Computed values

the product complex of the gas-phase ligand exchange RuCl4 + BH3 → RuHCl3 + BH2Cl, singlet by ωB97M-V//ωB97X-D3(BJ) (remark: not checked against measurements; a ground state's spin is unsure) -> enthalpy at 298 K with respect to the infinitely separated reactants -117.3 kJ/mol
Ti located at the Σ5 (001) twist grain boundary of bcc Mo, 1 solute atom per 0.99 nm² by r2SCAN (remark: only its sign was checked against measurements) -> Rice-Wang change in work of separation per solute atom, solute at its most stable site on either fracture surface (negative if embrittling) -0.28 eV, change in work of separation per unit area (solute at its most stable site on either fracture surface) -0.05 J/m²
HCHO adsorbed on the Al-terminated RuAl(100) surface by optB88-vdW//rev-vdW-DF2 (remark: the same calculation in rev-vdW-DF2 missed its lab check on binding energies) -> ΔG of adsorption at 200 °C and a pressure of 10 Pa, harmonic adsorbate model -0.75 eV, ΔG of adsorption at 300 °C and a pressure of 10 Pa, harmonic adsorbate model -0.50 eV, ΔG of adsorption at 400 °C and a pressure of 10 Pa, harmonic adsorbate model -0.25 eV
ZrF4 in amorphous form, reaction Zr* + 4 F* + Sn(acac)2(g) → Zr vacancy + ZrF3(acac)(g) + SnF(acac)(g) at a top Zr atom (originally bonded to 6 F), A = 1.39 nm² per surface cell by HSE06-D3(BJ)//r²SCAN+rVV10 (remark: r2SCAN+rVV10 missed its lab check on which materials etch; one site of one small amorphous model) -> net reaction energy per atom removed 2.27 eV
nitrided SiO2 layer on Si(110), Si dangling bond (backed by three Si, a centre of the Pb family) near the interface, distance from interface 1 into the Si: 0.8 Å by TASK (remark: one site in one model; shallow levels aren't counted) -> equilibrium trap charge state with EF at Ev of Si 0.00 e, equilibrium defect charge for the Fermi level at EC of Si -1 e
orthorhombic (Pca2_1) Hf0.5Zr0.5O2(111) ferroelectric capacitor with Ru(0001) electrodes at zero bias, 6 cation planes thick, ordered alloy, hcp Ru strained to fit the film, abrupt single-domain model, polarization counted from cubic fluorite, with W in place of all the outermost cations and 1 O added for each outermost cation at its top interface, polarized away from the top interface, at the interface that the polarization points toward by r²SCAN+rVV10 (remark: not checked against measurements; the film became distorted at an interface) -> number of contacts per unit area between film Hf and electrode Ru atoms 13.3 per nm², length of the shortest contact between hafnium in the film and ruthenium in the electrode 3.00 Å, average Hf(film)–Ru(electrode) contact distance 3.30 Å
alpha-quartz silicon(IV) oxide (space group P3221, no. 154), As_O, q = +1 by r2SCAN (remark: such values missed their lab check; the ground state's spin is unsure) -> initial-state O 1s core-level shift ΔEB with respect to the perfect crystal for the atom at 3.1 Å from the defect centre 1.18 eV, initial-state O 1s core-level shift ΔEB with respect to the perfect crystal for the atom at 3.2 Å from the defect centre 1.17 eV, initial-state O 1s BE shift vs. pristine bulk (one atom at 3.3 Å from the defect center, lower-valued of 2 distinct environments there) 0.99 eV, initial-state O 1s core-level binding energy shift relative to the pristine crystal for an atom 3.3 Å from the defect center (higher value of 2 inequivalent site types at that distance) 1.06 eV, initial-state O 1s core-level shift ΔEB with respect to the perfect crystal for the atom at 3.5 Å from the defect centre 1.06 eV
one Ir atom on free-standing graphene with a single C vacancy whose 3 rim atoms are replaced by N, where it lands by r²SCAN+rVV10 (remark: this method missed its lab check) -> magnitude of z relative to the sheet midplane 1.47 Å
zinc-blende Ge0.5Si0.5, Rh_Si by HSE06 (remark: unreliable, as a larger cell changes the relaxation energy greatly) -> mean phonon energy ħω for electron capture at q = +1 30 meV
pair of neutral Cu and Ta atoms in vacuum, lowest-energy state found, separate α and β spatial orbitals by scalar-relativistic r²SCAN -> ⟨S²⟩(R = 1.4 Å) 6.04, ⟨S²⟩(R = 1.5 Å) 6.01, ⟨S²⟩(R = 1.6 Å) 6.02, ⟨S²⟩(R = 1.8 Å) 6.02, ⟨S²⟩(R = 2 Å) 6.02, ⟨S²⟩(R = 2.2 Å) 6.02
oxygen vacancy with incorporated nitrogen near the interface between amorphous HfO2 and the amorphous In2O3 beneath it, in the amorphous HfO2, 1.0 Å away from interface 1 by HSE06 (remark: one site in one model; this method missed its lab check) -> isotropic 14N hyperfine parameter at the most spin-polarized atom in charge state 0 22.5 MHz
beta-gallia (space group C2/m, no. 12), nearest-neighbor V_O–H_i pair, O site, CN = 4 (Ga), d_avg = 2.01 Å, M = 0 μB (q = +3), 1 μB (q = +2), metastable at q = +2 by DD-r²SCAN (remark: one charge is never the lowest (negative U); the pair isn't bound at some charges; the host also self-traps holes; from an extrapolated curve; such barriers missed their lab check, and real ones can be far lower) -> Marcus barrier for hole capture in charge state +2 2.28 eV
Pca2_1 Hf0.5Zr0.5O2:(Y,Gd) with 3.12% Y and 3.12% Gd on the cation sublattice and 1.56% charge-compensating V_O on the O sublattice, relaxed lattice parameters and positions (zero stress), one Hf15Zr15YGdO63 SQS, no configurational averaging by r²SCAN+rVV10 -> effective coordination number of yttrium 6.7, mean bond length at Y sites 2.266 Å, effective coordination number of hafnium 6.7, mean bond length at Hf sites 2.131 Å, effective coordination number of zirconium 6.6, mean bond length at Zr sites 2.142 Å
dissociative electron attachment to gas-phase BOF2 yielding BOF⁻ + F by ωB97M-V//ωB97X-D3(BJ) (remark: not checked against measurements) -> 0 K thermochemical limit for the reaction 3.24 eV
Cl substituting for Co at the coincidence interface of CoAl(110) with Si-terminated 3C-SiC(111), areal solute density 1/0.90 nm⁻², commensurate 8:11 surface cells, θ = 12.4°, ε(SiC) = 3.1%, -3.3% by RPBE (remark: not checked against measurements; an idealized interface, with no sites tried inside the SiC; the host has moments that may be an artifact; the interface was relaxed in a higher electronic state; the solute relaxes over 1 Å off that site) -> ΔE_seg for the lowest-energy segregation site, bulk CoAl substitutional reference (negative = attractive) -3.16 eV
unsupported 4-cation-layer Hf0.5Zr0.5O2 (001) slab cleaved from the monoclinic P21/c phase, Hf and Zr occupying alternate planes, relaxed in-plane cell vectors, as-cleaved areas used, adsorbate-free by r²SCAN+rVV10 (remark: not checked against measurements; the film left that phase as it relaxed, and what it became depends on the search) -> ECN of cation layer 1 from each surface, averaged over the two sides 5.1, ECN of cation layer 2 from each surface, averaged over the two sides 6.2
amorphous 5:1:6 indium-gallium-zinc oxide, In atom (bonded to 6 O; 2.72 Å from the defect) at an O vacancy (charge 0; the missing O was bonded to 2 In and 2 Zn; nearest metals In at 1.4 Å, Zn at 2.2 Å, Zn at 2.6 Å, Zn at 2.6 Å and In at 2.7 Å) by HSE06 on r²SCAN geometries (remark: such values missed their lab check, which had only other elements; a learned potential made the glass) -> ¹¹⁵In NMR quadrupolar coupling parameter C_Q 233 MHz
MgO (magnesium monoxide) (space group Fm-3m, no. 225), brittle cleavage parallel to the (110) crystallographic plane, magnesium and oxygen in the top layer of each fracture surface, split between planes spaced 1.48 Å apart by r2SCAN (remark: on a k-mesh that may miss the band edges) -> calculated Eg (rigid opening δ = 0.15 Å) 5.49 eV, calculated Eg (rigid opening δ = 0.3 Å) 5.16 eV, calculated Eg (rigid opening δ = 0.45 Å) 4.80 eV, calculated Eg (rigid opening δ = 0.56 Å) 4.54 eV, calculated Eg (rigid opening δ = 0.6 Å) 4.44 eV, calculated Eg (rigid opening δ = 0.8 Å) 3.97 eV
β-trisilicon tetranitride (space group P63/m, no. 176), nearest-neighbor C_N–Ge_Si pair, charge 0, spin 1/2, on the N site with 3 Si at a mean 1.73 Å, about Cs symmetry, nucleus: N with 2 Si at 1.72 Å and 1 Ge at 1.82 Å, 3.02 Å from the atom with the most spin, mean of 2 alike by HSE06 -> integrated p spin density inside the atomic PAW sphere 0.007 electrons
W(110), with half a layer of O in threefold hollows (2×1), etch step *W + *OH + HF(g) → *W-F + H2O(g) (HF turning OH into H2O; once the site has reacted with 1 HF), A = 1.13 nm² per surface cell by r²SCAN+rVV10 (remark: not checked against measurements; a better way to the gas may need less) -> ΔE_des of the gaseous product 1.17 eV
gaseous SiMeBr2, name: dibromo(methyl)silicon by ωB97M-V without VV10//ωB97X-D3(BJ) -> dipole moment μ 1.95 D
baddeleyite-type hafnium dioxide, Rh_Hf, N↑ − N↓ equivalent to 0 μB at q = -1 and 1 μB at q = -2 by HSE06 (remark: such energies were too low in their lab check) -> vertical transition energy for radiative electron capture, initial charge state -1 0.24 eV, vertical photoionization energy for electron emission from charge state -2 2.98 eV
BN (boron nitride) (space group F-43m, no. 216), Si_N, -1 charge state, 1 × 10²⁰ defects per cm³, excluding phonon scattering by free carriers by HSE06 (partly with r²SCAN force constants) + T-matrix and Boltzmann transport (remark: the same calculation in r2SCAN missed its lab check on dopants that give free carriers; the defect's scattering is probably a little low) -> phononic thermal conductivity kph at 200 K 1080 W/mK, phononic thermal conductivity kph at 400 K 388 W/mK, phononic thermal conductivity kph at 600 K 295 W/mK
an extra Sb atom in amorphous Si3N4, Fermi level at mid-gap by r2SCAN (remark: not checked against measurements; a learned potential made the glass; the guest binds to a flaw of the glass in some cells) -> thermodynamically stable charge state 0.00 e
Cl-terminated Si(001)-2×1 (except at the reaction site), reaction Al(CH3)3(g) → Al(CH3)2* + CH3* (dissociative adsorption) at the two atoms of one dimer (bare Si and bare Si), lateral cell size 2.36 nm² by HSE06-D3(BJ)//r²SCAN+rVV10 (remark: not checked against measurements) -> final-state energy referenced to the separated reactants -3.04 eV
splitting of chemisorbed CH3C(O)CHC(CH2)O into adsorbed CH3C(O)CHCCH2 and an oxygen adatom on Si-terminated NiSi2(111) by rev-vdW-DF2 (remark: not checked against measurements) -> surface reaction energy ΔE, each adsorbate in its own cell 0.05 eV
bare Cu(111), reaction [C4H9S]* + AlMe3 → Me* + [C4H9S]AlMe2 (AlMe3 = trimethylaluminium) at a full inhibitor layer of butanethiol (bound by BuSH → C4H9S* + ½ H2; 6.1 per nm²), less one molecule per cell,, 1.48 nm² cell, gas at 10 Pa by transition-state theory on r²SCAN+rVV10 (remark: not checked against measurements; with estimated vibrations) -> log10 of the pre-exponential factor for the reaction from the adsorbed state in s⁻¹ at 250 °C 13.1, lg(k/s⁻¹) for the reaction starting from the adsorbed state, 250 °C 0.8
Cu at the (10-11)[1-210] symmetric tilt boundary in hexagonal close-packed Ru, number of solute atoms per unit GB area = 1.52 nm⁻² by r2SCAN (remark: this method missed its lab check) -> segregation energy at the most stable site, relative to the most stable site in bulk Ru (negative = bound) -0.54 eV
gaseous InCl(NMe2)2, name: chlorobis(dimethylamido)indium by ωB97M-V//ωB97X-D3(BJ) -> In-centred 5p character of the orbital holding the additional electron in the structurally relaxed anion 31 %, In-centred 5s character of the orbital holding the additional electron in the structurally relaxed anion 29 %, N-centred 2p character of the orbital holding the additional electron in the structurally relaxed anion 19 %, Cl-centred 3p character of the orbital holding the additional electron in the structurally relaxed anion 7 %, portion of the geometry-optimised anion's extra-electron orbital falling outside the shells occupied in the free atoms 6 %, root-mean-square orbital radius r_rms of the excess electron (relaxed anion) 2.2 Å
amorphous HfO2 layer contacted on both sides by Ru(0001), O atom (bonded to 3 Hf at 2.02 to 2.15 Å; 1.6 Å from the defect's centre; 3.1 Å into the amorphous HfO2 from the electrode's outer plane) at an O vacancy (2.2 Å into the amorphous HfO2 from the electrode's outer plane) in a stack by LAK ΔSCF on r²SCAN geometries (remark: atoms' shifts narrowly missed their lab check; one small model of the interface; the stack has a lower, rebuilt form; includes a wider rearrangement of the stack; the oxide's binding energies are probably too high) -> BE(O 1s) from the Fermi level after calibration against a single measured line 530.31 eV
C on the Si site at the (110) twin boundary in MnP-type NiSi, number of solute atoms per unit GB area = 2.94 nm⁻² by r²SCAN + Landauer transport (remark: this method missed its lab check on pure metals' clean boundaries) -> additional specific resistance due to the solute 0.77 fΩ m², specific resistance (resistance × area) 1.94 fΩ m², mean probability of electron backscattering at the interface 54.0 %, Landauer G/A 0.2785 ×10¹⁵ S/m²
amorphous 2:1:1 indium-gallium-zinc oxide, O atom (neighbours Ga at 1.83 Å (which has 4 O), Zn at 1.92 Å (4 O), In at 2.17 Å (5 O), In at 2.63 Å (6 O); 2.9 Å from the defect) at an O vacancy (charge +2; the missing O was bonded to 2 In and 1 Ga; nearest metals In at 2.3 Å, Ga at 2.4 Å, In at 2.4 Å, In at 2.7 Å and Ga at 3.5 Å) by LAK with a full core hole on r²SCAN geometries (remark: such values missed their lab check; a learned potential made the glass; includes a lasting rearrangement of the glass) -> O K-edge NEXAFS onset shift referenced to the same atom without the defect 0.14 eV, O K-edge NEXAFS centroid shift referenced to the same atom without the defect -0.30 eV